Computed values

clean Cu(110), reaction CoCp(CO)2 → Co(C5H5)(CO)* + CO* (dissociative adsorption), 1.08 nm² cell
functional: r²SCAN+rVV10
remark: a structure isn't fully relaxed
transition-state interatomic distance of the Co–C bond broken in the reaction: 2.26 Å
lower bound on the TS imaginary frequency: 180 cm-1